DFT results

According to r2SCAN molecular dynamics, the recoil ejection of F from the surface of initially clean Al(111) with 29.0 F atoms added per nm² (outermost F atom with 2 F-Al bonds to the surface, 10.41 eV recoil along the outward surface normal, 0.83 nm² cell, 0 K, single trajectory) (remark: the fragment may still share charge with the slab where its flight was stopped) has a mag. moment on the F (atomic spheres, 5.35 fs) of 0.00 μ_B, a mag. moment on the F (atomic spheres, 11.3 fs) of 0.00 μ_B, a mag. moment on the F (atomic spheres, 16.98 fs) of 0.00 μ_B, a mag. moment on the F (atomic spheres, 24.87 fs) of 0.00 μ_B, a mag. moment on the F (atomic spheres, 34.03 fs) of 0.23 μ_B and a mag. moment on the F (atomic spheres, 42.61 fs) of 0.20 μ_B.